Computed values

amorphous SiO2 film surface with an areal OH density of 4.1/nm², bis(diethylamino)silane adsorbed on a full inhibitor layer of (dimethylamino)trimethylsilane (bound by SiMe3(NMe2) + H* → SiC3H9* + C2H7N; 2.8 per nm²), less one molecule per cell,, in-plane cell area 1.45 nm²
functional: transition-state theory on optB88-vdW//r2SCAN+rVV10
remark: not checked against measurements; one patch of a glass that a learned potential made; the slab has a lower form; with estimated vibrations
common logarithm of k_des in s⁻¹ for the molecularly adsorbed species leaving intact at 150 °C: 8.2
common logarithm of k_des in s⁻¹ for the molecularly adsorbed species leaving intact at 250 °C: 10.3
common logarithm of k_des in s⁻¹ for the molecularly adsorbed species leaving intact at 350 °C: 11.6